Relaxed structures from a DFT study of S on W's site at the ⟨100⟩ edge dislocation in W (Im-3m)

They can include metastable forms and reference structures, such as a clean host or a free molecule. Learned potentials proposed many of the starting structures, and made any amorphous part.

The defect in the dipole's cell (SW587), relaxed in PBEsol with the first 370 atoms held:
588
Lattice="33.445 0 0 0.0809 31.2054 2.2307 0 0 8.9226" pbc="T T T"
W 2.45 0.112 2.232
W 5.795 0.27 2.232
W 12.425 0.322 2.232
W 9.115 0.389 2.233
W 0.664 2.185 2.232
W 3.999 2.333 2.232
W 14.274 2.309 2.232
W 7.396 2.539 2.232
W 10.779 2.627 2.232
W 19.402 4.161 2.232
W 29.096 4.163 2.231
W 16.137 4.323 2.232
W 32.348 4.284 2.231
W 2.171 4.414 2.232
W 12.809 4.541 2.233
W 5.481 4.56 2.232
W 8.957 4.834 2.232
W 21.084 6.326 2.231
W 24.266 6.288 2.231
W 27.449 6.329 2.231
W 17.896 6.437 2.232
W 30.641 6.422 2.231
W 0.392 6.541 2.232
W 14.69 6.59 2.232
W 3.595 6.667 2.232
W 11.393 6.681 2.233
W 6.807 6.814 2.232
W 22.718 8.534 2.231
W 25.854 8.534 2.232
W 19.59 8.608 2.232
W 28.993 8.598 2.231
W 16.487 8.743 2.232
W 32.126 8.707 2.232
W 1.792 8.837 2.232
W 13.454 8.913 2.232
W 4.85 8.987 2.232
W 7.802 9.185 2.233
W 10.563 9.183 2.232
W 21.205 10.814 2.231
W 24.3 10.77 2.231
W 27.401 10.803 2.231
W 18.135 10.932 2.232
W 30.495 10.9 2.231
W 0.12 11.032 2.232
W 15.109 11.109 2.232
W 3.159 11.185 2.232
W 12.132 11.34 2.232
W 6.156 11.366 2.233
W 9.147 11.52 2.232
W 22.769 13.034 2.231
W 25.846 13.027 2.231
W 19.71 13.134 2.232
W 28.918 13.105 2.231
W 31.969 13.237 2.232
W 16.683 13.304 2.232
W 1.557 13.392 2.232
W 13.679 13.516 2.232
W 4.576 13.559 2.232
W 7.603 13.698 2.233
W 10.657 13.694 2.232
W 30.408 15.446 2.232
W 18.22 15.505 2.232
W 33.437 15.603 2.232
W 15.21 15.702 2.232
W 3.022 15.76 2.233
W 6.063 15.893 2.233
W 9.124 15.944 2.233
W 12.184 15.875 2.233
W 1.46 17.969 2.232
W 4.512 18.101 2.233
W 13.72 18.072 2.232
W 7.584 18.179 2.233
W 10.661 18.172 2.233
W 2.935 20.306 2.233
W 6.028 20.403 2.233
W 9.13 20.437 2.233
W 12.224 20.392 2.233
W 4.436 22.608 2.233
W 7.576 22.673 2.232
W 10.712 22.672 2.233
W 2.789 24.784 2.233
W 5.981 24.877 2.233
W 9.164 24.918 2.233
W 12.345 24.88 2.233
W 4.334 27.044 2.233
W 7.571 27.131 2.233
W 10.794 27.138 2.233
W 2.628 29.161 2.232
W 5.926 29.295 2.233
W 12.462 29.318 2.232
W 9.198 29.371 2.233
W 0.782 0.036 4.463
W 4.119 0.189 4.463
W 14.101 0.205 4.463
W 7.46 0.346 4.463
W 10.766 0.388 4.463
W 32.454 2.115 4.462
W 15.971 2.182 4.463
W 2.324 2.257 4.463
W 5.684 2.424 4.463
W 12.457 2.529 4.462
W 9.075 2.605 4.463
W 17.77 4.238 4.462
W 30.719 4.221 4.462
W 0.532 4.348 4.462
W 14.488 4.428 4.463
W 3.808 4.481 4.462
W 7.179 4.674 4.463
W 10.594 4.912 4.462
W 22.674 6.297 4.462
W 25.855 6.3 4.462
W 19.489 6.374 4.462
W 29.042 6.37 4.462
W 16.29 6.512 4.463
W 32.237 6.48 4.462
W 1.988 6.603 4.462
W 5.187 6.731 4.463
W 13.061 6.655 4.463
W 8.479 6.904 4.462
W 24.284 8.525 4.462
W 21.151 8.563 4.462
W 27.423 8.559 4.462
W 30.56 8.65 4.462
W 18.032 8.67 4.462
W 0.24 8.77 4.463
W 14.951 8.826 4.463
W 3.329 8.908 4.463
W 11.968 9.009 4.462
W 6.335 9.067 4.464
W 9.197 9.36 4.463
W 22.75 10.782 4.462
W 25.85 10.777 4.462
W 28.95 10.845 4.462
W 19.666 10.865 4.462
W 16.614 11.014 4.463
W 32.033 10.962 4.462
W 1.644 11.107 4.463
W 13.614 11.212 4.463
W 4.661 11.273 4.463
W 7.637 11.475 4.463
W 10.658 11.481 4.463
W 24.307 13.019 4.462
W 21.236 13.073 4.462
W 27.384 13.057 4.462
W 18.192 13.211 4.462
W 30.446 13.166 4.462
W 0.043 13.313 4.463
W 15.179 13.408 4.463
W 3.068 13.475 4.463
W 6.085 13.639 4.463
W 12.176 13.619 4.463
W 9.13 13.722 4.463
W 31.923 15.524 4.463
W 16.715 15.603 4.463
W 1.507 15.683 4.463
W 4.54 15.831 4.463
W 13.7 15.797 4.463
W 7.59 15.933 4.464
W 10.656 15.926 4.463
W 33.387 17.894 4.463
W 2.984 18.04 4.463
W 15.238 17.995 4.463
W 12.194 18.133 4.463
W 6.046 18.15 4.464
W 9.123 18.187 4.464
W 1.396 20.244 4.463
W 13.764 20.341 4.463
W 4.48 20.361 4.463
W 7.579 20.429 4.463
W 10.68 20.424 4.464
W 2.869 22.557 4.463
W 6.007 22.647 4.463
W 12.279 22.643 4.463
W 9.146 22.681 4.463
W 4.387 24.836 4.464
W 7.574 24.906 4.463
W 10.756 24.91 4.463
W 2.711 26.986 4.463
W 5.955 27.093 4.463
W 9.185 27.148 4.463
W 12.408 27.104 4.463
W 4.28 29.231 4.463
W 14.113 29.237 4.463
W 7.566 29.345 4.463
W 10.829 29.363 4.463
W 2.45 0.112 6.693
W 5.795 0.27 6.694
W 12.425 0.322 6.694
W 9.115 0.389 6.694
W 0.664 2.185 6.693
W 3.999 2.333 6.693
W 14.274 2.309 6.694
W 7.396 2.539 6.694
W 10.779 2.627 6.694
W 19.402 4.161 6.693
W 29.096 4.163 6.693
W 16.137 4.323 6.693
W 32.348 4.284 6.693
W 2.171 4.414 6.693
W 12.809 4.541 6.694
W 5.481 4.56 6.694
W 8.957 4.834 6.694
W 21.084 6.326 6.693
W 24.266 6.288 6.693
W 27.449 6.329 6.693
W 17.896 6.437 6.693
W 30.641 6.422 6.693
W 0.392 6.541 6.693
W 14.69 6.59 6.693
W 3.595 6.667 6.693
W 11.393 6.681 6.694
W 6.807 6.814 6.693
W 22.718 8.534 6.693
W 25.854 8.534 6.693
W 19.59 8.608 6.693
W 28.993 8.598 6.693
W 16.487 8.743 6.693
W 32.126 8.707 6.693
W 1.792 8.837 6.693
W 13.454 8.913 6.693
W 4.85 8.987 6.694
W 7.802 9.185 6.694
W 10.563 9.183 6.694
W 21.205 10.814 6.693
W 24.3 10.77 6.692
W 27.401 10.803 6.693
W 18.135 10.932 6.693
W 30.495 10.9 6.693
W 0.12 11.032 6.693
W 15.109 11.109 6.693
W 3.159 11.185 6.693
W 12.132 11.34 6.693
W 6.156 11.366 6.694
W 9.147 11.52 6.694
W 22.769 13.034 6.693
W 25.846 13.027 6.693
W 19.71 13.134 6.693
W 28.918 13.105 6.693
W 31.969 13.237 6.693
W 16.683 13.304 6.693
W 1.557 13.392 6.693
W 13.679 13.516 6.694
W 4.576 13.559 6.694
W 7.603 13.698 6.694
W 10.657 13.694 6.694
W 30.408 15.446 6.693
W 18.22 15.505 6.693
W 33.437 15.603 6.694
W 15.21 15.702 6.693
W 3.022 15.76 6.694
W 6.063 15.893 6.694
W 9.124 15.944 6.694
W 12.184 15.875 6.694
W 1.46 17.969 6.694
W 4.512 18.101 6.694
W 13.72 18.072 6.694
W 7.584 18.179 6.694
W 10.661 18.172 6.694
W 2.935 20.306 6.694
W 6.028 20.403 6.694
W 9.13 20.437 6.694
W 12.224 20.392 6.694
W 4.436 22.608 6.694
W 7.576 22.673 6.694
W 10.712 22.672 6.694
W 2.789 24.784 6.694
W 5.981 24.877 6.694
W 9.164 24.918 6.694
W 12.345 24.88 6.694
W 4.334 27.044 6.694
W 7.571 27.131 6.694
W 10.794 27.138 6.694
W 2.628 29.161 6.694
W 5.926 29.295 6.694
W 12.462 29.318 6.694
W 9.198 29.371 6.694
W 0.782 0.036 8.924
W 4.119 0.189 8.924
W 14.101 0.205 8.925
W 7.46 0.346 8.925
W 10.766 0.388 8.925
W 32.454 2.115 8.924
W 15.971 2.182 8.924
W 2.324 2.257 8.924
W 5.684 2.424 8.925
W 12.457 2.529 8.924
W 9.075 2.605 8.925
W 17.77 4.238 8.924
W 30.719 4.221 8.924
W 0.532 4.348 8.924
W 14.488 4.428 8.925
W 3.808 4.481 8.924
W 7.179 4.674 8.924
W 10.594 4.912 8.924
W 22.674 6.297 8.924
W 25.855 6.3 8.924
W 19.489 6.374 8.924
W 29.042 6.37 8.923
W 16.29 6.512 8.924
W 32.237 6.48 8.924
W 1.988 6.603 8.924
W 5.187 6.731 8.925
W 13.061 6.655 8.925
W 8.479 6.904 8.924
W 24.284 8.525 8.924
W 21.151 8.563 8.924
W 27.423 8.559 8.924
W 30.56 8.65 8.924
W 18.032 8.67 8.924
W 0.24 8.77 8.924
W 14.951 8.826 8.924
W 3.329 8.908 8.924
W 11.968 9.009 8.924
W 6.335 9.067 8.925
W 9.196 9.36 8.925
W 22.75 10.782 8.924
W 25.85 10.777 8.924
W 28.95 10.845 8.924
W 19.666 10.865 8.924
W 16.614 11.014 8.925
W 32.033 10.962 8.924
W 1.644 11.107 8.925
W 13.614 11.212 8.924
W 4.661 11.273 8.925
W 7.637 11.475 8.925
W 10.658 11.481 8.925
W 24.307 13.019 8.924
W 21.236 13.073 8.924
W 27.384 13.057 8.924
W 18.192 13.211 8.924
W 30.446 13.166 8.924
W 0.043 13.313 8.925
W 15.179 13.408 8.924
W 3.068 13.475 8.924
W 6.085 13.639 8.925
W 12.176 13.619 8.925
W 9.13 13.722 8.925
W 31.923 15.524 8.924
W 16.715 15.603 8.924
W 1.507 15.683 8.924
W 4.54 15.831 8.924
W 13.7 15.797 8.924
W 7.59 15.933 8.924
W 10.656 15.926 8.924
W 33.387 17.894 8.923
W 2.984 18.04 8.924
W 15.238 17.995 8.924
W 12.194 18.133 8.924
W 6.046 18.15 8.924
W 9.123 18.187 8.924
W 1.396 20.244 8.924
W 13.764 20.341 8.924
W 4.48 20.361 8.924
W 7.579 20.429 8.924
W 10.68 20.424 8.924
W 2.869 22.557 8.924
W 6.007 22.647 8.924
W 12.279 22.643 8.924
W 9.146 22.681 8.924
W 4.387 24.836 8.924
W 7.574 24.906 8.924
W 10.756 24.91 8.924
W 2.711 26.986 8.924
W 5.955 27.093 8.924
W 9.185 27.148 8.924
W 12.408 27.104 8.924
W 4.28 29.231 8.924
W 14.113 29.237 8.924
W 7.566 29.345 8.924
W 10.829 29.363 8.924
W 15.817 0.064 2.232
W 24.235 1.833 2.231
W 20.968 1.902 2.231
W 27.503 1.903 2.232
W 30.799 2.042 2.232
W 17.653 2.073 2.232
W 22.639 4.069 2.231
W 25.861 4.072 2.232
W 21.247 15.334 2.228
W 24.306 15.26 2.231
W 27.368 15.313 2.228
W 22.778 17.516 2.23
W 25.827 17.506 2.231
W 28.848 17.649 2.228
W 19.762 17.696 2.229
W 31.87 17.814 2.231
W 16.752 17.902 2.231
W 24.293 19.68 2.234
W 27.269 19.831 2.228
W 21.32 19.864 2.221
W 30.266 20.016 2.231
W 18.334 20.091 2.23
W 33.308 20.173 2.232
W 15.299 20.272 2.232
W 22.936 22.015 2.176
W 25.621 22 2.205
W 28.566 22.207 2.232
W 20.014 22.271 2.229
W 31.634 22.362 2.233
W 1.303 22.497 2.233
W 16.952 22.453 2.232
W 13.842 22.596 2.232
W 26.64 24.369 2.247
W 29.849 24.523 2.231
W 18.729 24.598 2.232
W 33.04 24.661 2.234
W 15.534 24.763 2.232
W 24.35 26.397 2.225
W 27.968 26.618 2.244
W 31.259 26.783 2.232
W 1.082 26.921 2.232
W 17.299 26.875 2.232
W 14.029 27.044 2.231
W 22.612 28.612 2.231
W 26.005 28.626 2.215
W 19.154 28.904 2.235
W 29.429 28.862 2.232
W 32.761 29.018 2.231
W 15.775 29.135 2.232
W 24.309 30.81 2.233
W 20.989 30.917 2.238
W 27.626 30.918 2.232
W 17.601 31.148 2.233
W 30.975 31.091 2.232
W 21.967 24.439 2.284
W 20.61 26.647 2.258
W 22.604 1.85 4.461
W 25.865 1.851 4.461
W 19.314 1.98 4.459
W 29.146 1.969 4.461
W 21.024 4.107 4.462
W 24.249 4.058 4.462
W 27.474 4.108 4.462
W 22.774 15.281 4.462
W 25.84 15.272 4.462
W 19.731 15.41 4.462
W 28.89 15.374 4.462
W 24.302 17.482 4.462
W 21.259 17.582 4.462
W 27.346 17.56 4.462
W 30.36 17.731 4.463
W 18.257 17.799 4.462
W 22.785 19.718 4.462
W 25.793 19.721 4.462
W 28.763 19.928 4.462
W 19.833 19.984 4.463
W 31.782 20.097 4.462
W 16.822 20.186 4.462
W 24.236 21.858 4.462
W 21.486 22.149 4.462
W 27.08 22.115 4.462
W 30.092 22.288 4.463
W 18.487 22.361 4.462
W 33.186 22.432 4.463
W 15.401 22.531 4.463
W 24.931 24.338 4.464
W 28.211 24.45 4.462
W 20.357 24.499 4.462
W 31.432 24.595 4.463
W 1.189 24.725 4.463
W 17.141 24.683 4.462
W 13.941 24.831 4.462
W 22.674 26.367 4.463
W 26.234 26.539 4.463
W 29.616 26.71 4.462
W 18.953 26.769 4.462
W 32.895 26.855 4.463
W 15.663 26.964 4.463
W 24.324 28.59 4.462
W 20.937 28.718 4.462
W 27.738 28.768 4.462
W 31.101 28.942 4.462
W 17.458 29.023 4.463
W 0.973 29.091 4.463
W 22.656 30.833 4.462
W 25.963 30.84 4.462
W 19.315 31.017 4.462
W 29.303 31.007 4.463
W 32.643 31.167 4.462
W 21.967 24.437 6.641
W 15.817 0.063 6.694
W 24.236 1.832 6.692
W 20.967 1.904 6.693
W 27.502 1.902 6.693
W 30.798 2.041 6.693
W 17.65 2.076 6.693
W 22.639 4.071 6.693
W 25.861 4.072 6.693
W 21.247 15.334 6.696
W 24.306 15.26 6.694
W 27.368 15.313 6.696
W 22.778 17.517 6.695
W 25.827 17.506 6.693
W 28.849 17.649 6.696
W 19.762 17.696 6.696
W 31.87 17.814 6.693
W 16.752 17.902 6.694
W 24.293 19.68 6.691
W 27.269 19.831 6.696
W 21.32 19.863 6.703
W 30.266 20.016 6.694
W 18.334 20.091 6.694
W 33.308 20.173 6.693
W 15.299 20.272 6.693
W 22.936 22.013 6.747
W 25.622 22.001 6.719
W 28.566 22.207 6.694
W 20.014 22.271 6.694
W 31.634 22.362 6.693
W 1.303 22.497 6.693
W 16.953 22.453 6.693
W 13.842 22.596 6.694
W 26.64 24.37 6.677
W 29.849 24.523 6.695
W 18.729 24.598 6.692
W 33.04 24.661 6.691
W 15.534 24.764 6.693
W 24.344 26.396 6.702
W 20.611 26.647 6.666
W 27.97 26.618 6.681
W 31.26 26.783 6.694
W 1.082 26.921 6.693
W 17.299 26.875 6.693
W 14.029 27.043 6.694
W 22.611 28.611 6.694
W 26.004 28.626 6.709
W 19.154 28.904 6.69
W 29.429 28.862 6.693
W 32.761 29.018 6.694
W 15.774 29.135 6.693
W 24.309 30.81 6.691
W 20.989 30.917 6.687
W 27.626 30.918 6.693
W 17.601 31.148 6.692
W 30.975 31.091 6.693
W 22.604 1.849 8.924
W 25.865 1.852 8.924
W 19.314 1.98 8.926
W 29.146 1.969 8.925
W 21.023 4.107 8.924
W 24.249 4.058 8.923
W 27.474 4.108 8.923
W 22.775 15.285 8.923
W 25.839 15.276 8.923
W 19.733 15.414 8.924
W 28.889 15.375 8.924
W 24.302 17.494 8.924
W 21.275 17.611 8.923
W 27.332 17.581 8.923
W 30.357 17.729 8.924
W 18.26 17.798 8.924
W 22.842 19.809 8.924
W 25.747 19.79 8.923
W 28.759 19.935 8.924
W 19.835 19.991 8.924
W 31.781 20.097 8.923
W 16.823 20.19 8.924
W 27.03 22.115 8.923
W 21.555 22.163 8.923
W 30.087 22.284 8.924
W 18.503 22.366 8.924
W 33.185 22.432 8.924
W 15.404 22.532 8.924
W 24.309 23.018 8.922
W 28.262 24.44 8.924
W 20.336 24.493 8.923
W 31.442 24.59 8.924
W 1.192 24.724 8.924
W 17.139 24.683 8.924
W 13.941 24.831 8.924
S 24.288 25.334 8.927
W 22.221 26.493 8.924
W 26.39 26.47 8.923
W 29.627 26.71 8.924
W 18.955 26.771 8.923
W 32.896 26.852 8.924
W 15.665 26.964 8.924
W 24.297 28.596 8.924
W 20.85 28.781 8.923
W 27.75 28.763 8.923
W 31.1 28.945 8.924
W 17.461 29.025 8.924
W 0.973 29.09 8.924
W 22.653 30.835 8.923
W 25.963 30.839 8.924
W 19.296 31.038 8.924
W 29.304 31.012 8.924
W 32.644 31.167 8.924
